First-principles data

MgO [Fm-3m], B on Mg's site, neutral, 1 unpaired electron, B relaxed off the site, 1e20 defects/cm³ | HSE06 (partly with r2SCAN force constants) + T-matrix and Boltzmann transport (remark: the same calculation in r2SCAN missed its lab check; leaves out scattering by the defect's spin or reorientation) | lattice thermal conductivity κ_L at room temperature for a boundary mean free path of 20 nm: 15.6 W/(m·K) | lattice thermal conductivity κ_L at room temperature for a boundary mean free path of 100 nm: 23.9 W/(m·K) | lattice thermal conductivity κ_L at room temperature for a boundary mean free path of 1000 nm: 32.3 W/(m·K)
wurtzite AlN [P63mc], Pd on Al's site, neutral, 3 unpaired electrons, averaged over directions | HSE06 (partly with r2SCAN force constants) + T-matrix and Boltzmann transport (remark: the same calculation in r2SCAN missed its lab check; leaves out scattering by the defect's spin or reorientation) | lattice thermal conductivity κ_L (300 K, 1e17 defects/cm³): 338 W/(m·K) | κ_lat(300 K) at a defect concentration of 1×10¹⁸ cm⁻³: 322 W/(m·K) | lattice heat conductivity for 1 × 10¹⁹ defects per cubic centimeter at room temperature: 262 W/(m·K) | κ_L at room temperature with 1 × 10²⁰ defects/cm³: 134 W/(m·K) | phononic thermal conductivity at room temperature with 1 × 10²¹ defects per cubic centimetre: 39.6 W/(m·K)
α-Al2O3 [R-3c], Be on Al's site, charge -1, Be relaxed off the site, no free-carrier scattering, 1e20 defects/cm³ | r2SCAN + T-matrix and Boltzmann transport (remark: this method missed its lab check on dopants that give free carriers; the defect's scattering is probably a little low) | κ_L (⊥ c, 300 K): 34.6 W/(m·K) | lattice thermal conductivity along the c axis at room temperature: 34.5 W/(m·K)
ZnInGaO4 [R3m], Er on Ga's site, ordered model, neutral, 1e20 defects/cm³ | PBEsol (partly with r2SCAN force constants) + T-matrix and Boltzmann transport (remark: the same calculation in r2SCAN missed its lab check; the real, disordered material conducts heat much less well) | κ_L (⊥ c, 300 K): 20.5 W/(m·K) | lattice thermal conductivity along the c axis at room temperature: 16.2 W/(m·K)
C [Fd-3m], substitutional Se impurity, neutral charge state | HSE06 (partly with r2SCAN force constants) + T-matrix and Boltzmann transport (remark: the same calculation in r2SCAN missed its lab check; from a small supercell, whose images affect the defect strongly; rough, as an atom is too loosely held to be harmonic; rough, as it relaxed to another structure than r2SCAN's; that move may be an artifact of one k-point; rough, as its distortion may be an artifact of one k-point) | lattice thermal conductivity κ_L (300 K, 1e17 defects/cm³): 2570 W/(m·K) | κ_lat(300 K) at a defect concentration of 1×10¹⁸ cm⁻³: 2240 W/(m·K) | lattice heat conductivity for 1 × 10¹⁹ defects per cubic centimeter at room temperature: 1180 W/(m·K) | κ_L at room temperature with 1 × 10²⁰ defects/cm³: 269 W/(m·K)
4H-CSi [P63mc], substitutional Cr on the C site, 4H, C k site, charge state +1, 3 unpaired electrons, off-site Cr (interstitial–vacancy-like), free-carrier scattering neglected, directionally averaged | r2SCAN + T-matrix and Boltzmann transport (remark: this method missed its lab check on dopants that give free carriers; the defect's scattering is probably a little low; leaves out scattering by the defect's spin or reorientation) | lattice thermal conductivity κ_L (300 K, 1e17 defects/cm³): 426 W/(m·K) | κ_lat(300 K) at a defect concentration of 1×10¹⁸ cm⁻³: 404 W/(m·K) | lattice heat conductivity for 1 × 10¹⁹ defects per cubic centimeter at room temperature: 304 W/(m·K) | κ_L at room temperature with 1 × 10²⁰ defects/cm³: 153 W/(m·K)
beta-Ga2O3 [C2/m], B on Ga's site, tetrahedral Ga site, neutral, B relaxed off the site, 1e20 defects/cm³, averaged over directions | HSE06 (partly with r2SCAN force constants) + T-matrix and Boltzmann transport (remark: the same calculation in r2SCAN missed its lab check) | lattice thermal conductivity at room temperature with defect scattering from the mass difference only: 15.6 W/(m·K) | lattice thermal conductivity at room temperature with defect scattering from force-constant changes only: 14.0 W/(m·K)
cubic AsB [F-43m], substitutional C on the B site, charge 0, 1 unpaired e⁻, defect conc. 1E20/cm³ | PBEsol (partly with r2SCAN force constants) + T-matrix and Boltzmann transport (remark: the same calculation in r2SCAN missed its lab check; leaves out scattering by the defect's spin or reorientation; rough, as its electronic state depends on the k-points; sensitive to a small gap between the defect's levels) | lattice thermal conductivity at room temperature with defect scattering from the mass difference only: 1250 W/(m·K) | lattice thermal conductivity at room temperature with defect scattering from force-constant changes only: 248 W/(m·K)